Simulation summary

Crystal	Space group	Case	experimental value	Theory	Remark	Result
gas-phase reaction [Ti(OMe)4]2 → 2 Ti(OMe)4	-	-	-	PBE0-D3(BJ)	not checked against measurements	ΔH_diss at 298 K 93.3 kJ mol⁻¹; molar reaction entropy Δ_rS_m at 298 K and 1 bar 242 J/(mol K)
OH-terminated α-cristobalite SiO2(101) bearing 4.9 single Si–OH groups per square nanometer	-	N atom (in C5H9N2, which has no bond to the surface; bonded to 3 C; one of 2 alike) of reacted 1,3-dimethylimidazol-2-ylidene (turned into C5H9N2 (with H from the slab, with no bond to the surface)), coverage 0.61 per nm²	-	r2SCAN+rVV10	other products may be lower	smallest bonded N–C distance 1.33 Å; longest N-C bond distance 1.46 Å; perpendicular height above the outermost heavy atom of the adsorbate-free substrate 1.4 Å
aqueous conversion of [Cu(C3H4N2)2]⁺ (linear, singlet, ligand bound by 2 ring N, protonated at ring N ×2) to [Cu(C3H4N2)2(H2O)]⁺ (T-shaped, singlet, ligand bound by 2 ring N, protonated at ring N ×2)	-	balanced by liquid water; ligand, in any protonation state: imidazole	-	LC-ωPBE-D3(BJ)/SMD//B3LYP-D4 with no outer waters	not checked against measurements	Gibbs energy change under standard-state conditions at 25 °C 14.1 kJ mol⁻¹
amorphous In-Ga-Zn oxide (In:Ga:Zn = 1:1:2)	-	O atom (bonded to 1 In, 1 Ga and 2 Zn; to 1 Ga and 3 Zn without the defect; 3.12 Å from the defect) at an O vacancy holding one H (charge -1; as H on metal; the missing O was bonded to 2 In and 2 Zn; nearest metals Zn at 1.6 Å, In at 1.9 Å, Zn at 2.3 Å, In at 2.8 Å and Zn at 3.5 Å)	-	r²SCAN	such values missed their lab check; a learned potential made the glass; metals trap two of the electrons, and in HSE06 such forms are almost never as stable as charge +1	¹⁷O quadrupolar coupling constant C_Q 2.44 MHz; EFG asymmetry parameter η 0.44
titanium silicide (TiSi2)	Fddd	(111) slab, outer planes as cut: Ti/Si/Si/Si at depths of 0.0/0.3/1.3/1.5 Å, axes: 4.8 × 8.3 × 8.5 Å	TiSi2 (Fddd): work function 3.95 eV	r2SCAN+rVV10//rev-vdW-DF2	not checked against measurements	work function Φ 3.41 eV
lutetium silicide (Lu5Si3)	P63/mcm	r2SCAN structure	-	HSE06 + Boltzmann transport with a constant mean free path	not checked against measurements	orbital contribution to the transverse MR ratio (3-axis avg., B·λ = 100 T·nm) 1.8 %; orbital contribution to the transverse MR ratio (3-axis avg., B·λ = 1000 T·nm) 38 %; three-axis-averaged longitudinal orbital magnetoresistance at Bλ = 100 T·nm 0.66 %; three-axis-averaged longitudinal orbital magnetoresistance at Bλ = 1000 T·nm 12 %
clean Ru(0001) surface	-	tetrakis(ethylmethylamido)hafnium adsorbed on a full inhibitor layer of acetic acid (bound by AcOH → C2H3O2* + ½ H2; 7.6 per nm²), 1.57 nm² cell, gas at 10 Pa	-	transition-state theory on r2SCAN+rVV10	not checked against measurements; the inhibitors move aside, over an unknown barrier; with estimated vibrations	log10 of the equilibrium fractional coverage by the intact molecule at 250 °C, ignoring reactions -10.6
slab model of the monoclinic HfO2 (-111) surface (P21/c, free-standing, 6 cation layers)	-	bare, doped with 1 Mg for Hf and 1 O vacancy per 44 Å² cell, dopants in the middle layers	-	r2SCAN+rVV10	not checked against measurements	solution energy (taking up rock-salt MgO and giving off monoclinic HfO2) 2.2 eV per Mg; size of the change in the vacuum-level discontinuity caused by doping 0.20 eV
reaction Mo(acac)3(g) + 7/3 BH3(g) → Mo(s) + 7/3 BH2OC(CH3)(CHC(CH3)(O))(g) + 4/3 C2H4(g) + 2/3 CO2(g) + 5/6 H2(g)	-	acac: acetylacetonate	-	rev-vdW-DF2	this method missed its lab check, putting depositions too far uphill	reaction energy without zero-point or thermal corrections -2.79 eV; ΔG_rxn (200 °C, each gas at 1 bar) -4.03 eV; ΔG_rxn (300 °C, each gas at 1 bar) -4.29 eV; ΔG_rxn (400 °C, each gas at 1 bar) -4.54 eV
non-centrosymmetric orthorhombic HfO2 (Pca2_1) with a cation-site Y fraction of 12.5%, a compensating O-site vacancy fraction of 3.12% and dopant clustering on adjacent sites	-	stress-free, Hf28Y4O62 cell, single domain, axis 1 the long one and 3 along the polarization as counted from fluorite	-	r2SCAN+rVV10	functionals disagree widely	clamped-ion piezoelectric constant e33 0.50 C m⁻²; internal-strain contribution to the piezoelectric constant e33 -0.43 C m⁻²
Al-terminated Al3Ti(110) surface with one Al atom at 4.0 Å depth replaced by O	-	O relaxes off the site	-	rev-vdW-DF2	-	z(O) − z(top atoms of clean surface) -2.60 Å; deviation of the oxygen atom from the regular lattice position 1.93 Å; nearest O–Ti separation 1.94 Å; nearest O–Al separation 2.14 Å; AIM atomic charge q_O -1.56 e; maximal displacement magnitude among host atoms 0.23 Å
bond scission of adsorbed CH3CH(CH3)NCHCNC(CH3)CH3 that gives CH3CH(CH3)NCHCNC(CH2)CH3* and H* on nickel (111)	-	-	-	rev-vdW-DF2	not checked against measurements	ΔE_rxn (species adsorbed separately) 0.05 eV